Computed values

| compound | case | functional | remark | relative enthalpy at 298 K (vs. separated reactants) [kJ/mol] |
|---|---|---|---|---|
| the reactant complex of the gas-phase ligand exchange Sc(N(CH3)2)3 + Si2H6 → ScH(N(CH3)2)2 + CH3N(CH3)SiH2SiH3 | singlet | ωB97M-V//ωB97X-D3(BJ) | not checked against measurements | -37.3 |
| intermediate of the gas-phase ligand exchange Pt(CH3)3Cp + AlCl3 → Pt(CH3)3Cl + AlCpCl2 | singlet spin state, old bonds retained alongside the new | PW6B95-D3(BJ)//ωB97X-D3(BJ) | not checked against measurements | -93.5 |
| prereaction complex for the ligand exchange ScBr3(g) + BCl3(g) → ScBr2Cl(g) + BBrCl2(g) | spin singlet | r2SCAN-D4//ωB97X-D3(BJ) | not checked against measurements | -52.9 |
| intermediate along the protonolysis pathway SiBr(NH2)3(g) + NH3(g) → Si(NH2)4(g) + HBr(g) | singlet PES, new Si–N bond alongside the initial H–N bond, without any other reacting bonds | r2SCAN-D4//ωB97X-D3(BJ) | not checked against measurements | -21.5 |
| prereaction complex for the ligand exchange NbH3Cl2(g) + BH3(g) → NbH4Cl(g) + BH2Cl(g) | spin singlet | PBE0-D3(BJ)//ωB97X-D3(BJ) | not checked against measurements | -190.0 |
| prereaction complex for the ligand exchange AlH2(C2H5)(g) + BH3(g) → AlH3(g) + BH2CH2CH3(g) | spin singlet | r2SCAN-D4//ωB97X-D3(BJ) | not checked against measurements | -188.8 |
| product complex of the gas-phase abstraction NbH3Cp2 + O → NbH2Cp2 + OH | spin multiplicity 3 | PBE0-D3(BJ)//ωB97X-D3(BJ) | not checked against measurements | -203.3 |
| the reactant complex of the gas-phase oxygen transfer Ru(cymene) + N2O → RuO(cymene) + N2 | triplet; cymene: p-cymene | PBE0-D3(BJ)//ωB97X-D3(BJ) (ωB97X-V for some structures) | not checked against measurements | -79.6 |
| pre-abstraction complex for Zn(C2H5)2 + Cl → Zn(CH3CH)(C2H5) + HCl (gas phase) | spin doublet | ωB97M-V//ωB97X-D3(BJ) | not checked against measurements | -206.1 |
| gas-phase encounter complex of WF6 and Si(NH2)(OSiH3)3 leading to W(NH2)F5 and SiF(OSiH3)3 | singlet; second reactant: a molecular model of an amino group on oxide; surface modeled: silicon oxynitride | PW6B95-D3(BJ)//ωB97X-D3(BJ) | not checked against measurements | -43.4 |
| the reactant complex of the gas-phase ligand exchange Sc(N(CH3)2)3 + SiH2Cl2 → Sc(N(CH3)2)2Cl + SiH2ClN(CH3)2 | singlet | r2SCAN-D4//ωB97X-D3(BJ) | not checked against measurements | -75.7 |
| the reactant complex of the gas-phase protolysis ScCp2Cl + N2H4 → Sc(NH2NH)Cp2 + HCl | singlet | PBE0-D3(BJ)//ωB97X-D3(BJ) | not checked against measurements | -102.1 |
| product complex of the gas-phase ligand exchange Rh(Me-amd)(CO)2 + Si2H6 → RhH(CO)2 + CH3NC(CH3)N(CH3)SiH2SiH3 | singlet; Me-amd: N,N'-dimethylacetamidinate | PW6B95-D3(BJ)//ωB97X-D3(BJ) | not checked against measurements | -43.9 |
| pre-reaction complex of the gas-phase oxidative addition CoCl2 + CH3OH → CoH(CH3O)Cl2 | quartet electronic state | r2SCAN-D4//ωB97X-D3(BJ) | not checked against measurements | -86.6 |
| the reactant complex of the gas-phase abstraction Sc(N(CH3)2)3 + Cl → Sc(CH3NCH2)(N(CH3)2)2 + HCl | doublet | ωB97M-V//ωB97X-D3(BJ) | not checked against measurements | -305.5 |
| the reactant complex of the gas-phase protolysis IrCl3 + HCOOH → Ir(HCOO)Cl2 + HCl | triplet | PBE0-D3(BJ)//ωB97X-D3(BJ) | not checked against measurements; strong spin-orbit coupling is left out | -115.6 |